DFT results

Within HSE, a complex of a H interstitial and substitutional Si on the Zr site in monoclinic zirconia (remark: some electrons of Si_Zr(-2) may be the host's own; a level of Si_Zr–H_i may be missing) is found to have a binding energy (positive if they attract) (Fermi level at the conduction band's bottom) of 0.80 eV.
A complex of a native O interstitial and substitutional Nb on the Hf site in monoclinic hafnium oxide was studied in PBE0 (remark: the host may rearrange around Nb_Hf–O_i(-3)), where its binding energy (positive if they attract) (Nb_Hf(-1) + O_i(-2) → Nb_Hf–O_i(-3)) equals -0.07 eV.